Simulation summary

Crystal & Symmetry & Method & Remark & Formation energy per atom [eV atom⁻¹] \\
\hline
HfPtS2Se2 & P2/m & rev-vdW-DF2 & doubtful: it includes the strain energy of another functional's geometry & -0.91 \\
FeZn$_5$Te$_6$ & No. 156 & GGA-PBEsol & doubtful: it includes the strain energy of another functional's geometry & -0.24 \\
Cu5Ta3 & P-6m2 & GGA-PBE & - & 0.37 \\
As$_2$Os$_2$O$_7$ & No. 227 & GGA-PBEsol & - & -0.93 \\
Zn$_2$SiGeN$_4$ & No. 7 & MACE-MPA-0 (machine-learned potential) & - & -0.55 \\
Sc$_2$AlGaSb$_4$ & No. 123 & PET-MAD-S 1.6 (machine-learned potential) & - & -0.46 \\
Li2ZnAl & Fm-3m & GGA-PBEsol & - & -0.11 \\
Ta$_3$NbO$_{10}$ & No. 6 & TPSS & doubtful: it includes the strain energy of another functional's geometry & -2.73 \\
wurtzite SiGe & - & PW91 & doubtful: it includes the strain energy of another functional's geometry & 0.04 \\
Ru$_2$NS & No. 25 & DFT-LDA & - & 0.16 \\
Rb$_5$SeCl$_3$ & No. 189 & PBE+D3(BJ) & doubtful: it includes the strain energy of another functional's geometry & -1.51 \\
LiSbOTe & No. 160 & SevenNet-l3i5 (machine-learned potential) & - & -0.65 \\
W$_2$MoNbS$_8$ & No. 156 & SevenNet-0 (machine-learned potential) & doubtful: it includes the strain energy of another functional's geometry & -0.88 \\
TaNbCN & No. 123 & GGA-PBEsol & - & -0.93 \\
TaMoS$_2$Se$_2$ & No. 156 & PET-OMAD-S (machine-learned potential) & doubtful: it includes the strain energy of another functional's geometry & -0.90 \\
BiSbSe$_3$ & No. 8 & PBE+D3(BJ) & - & -0.28 \\